Computed values

When ordered Cd0.5Zn0.5MoO4 (space group No. 3) is calculated with DFT-PBE, the effective mass of electrons is 1.53 m0. We ran r²SCAN+rVV10 on a neutral Sn vacancy in Na2CoSnO4 (space group C2/m) (32-atom cell) and found that its cell spin magnetic moment is 16 Bohr magnetons and its largest atomic spin magnetic moment is 2.826 Bohr magnetons.